First-principles data

| formula | case | theory | remark | result |
|---|---|---|---|---|
| AlCl₂* + CuI* → AlCl₂I* + Cu* step on the (101) facet of θ-phase CuAl₂ with Al/Cu termination | - | optB88-vdW//rev-vdW-DF2 | this method puts whole depositions too far uphill | surface reaction energy ΔE, each adsorbate in its own cell -0.01 eV |
| oxygen interstitial close to the amorphous HfO<sub>2</sub>/amorphous In<sub>3</sub>GaZn<sub>2</sub>O<sub>8</sub> interface | 4.3 Å deep in a-In<sub>3</sub>GaZn<sub>2</sub>O<sub>8</sub> from interface 2, coordination 2 In + 2 Zn (q = +2), 3 In + 1 Zn (q = -2) | HSE06 | one site in one model; a metastable level; the glass itself may hold the carrier; the defect moves or rebonds away from this site; this method missed its lab check; includes rebonding | mass-weighted structural difference between the equilibrium geometries in charge states +1 and 0 22.9 amu^½ Å |